We ran hybrid DFT (HSE06) on MgGaAlSeS₂Te (P1, triclinic) and found that its theoretical band gap is 3.0 eV.